RS-DDH predicts that BaFNaS in P4/nmm (+2.4% uniaxial deformation along [001]) has a calculated energy gap of 5.29 eV. SevenNet-l3i5 (machine-learned potential) gives AgCo7 in P4/mmm a VRH shear modulus G of 67.39 GPa, an aggregate Young's modulus Y (VRH) of 178.9 GPa, an elastic stiffness constant C11 of 281.4 GPa, an elastic stiffness constant C12 of 71.21 GPa, an elastic stiffness constant C13 of 160.0 GPa and an elastic stiffness constant C33 of 210.4 GPa.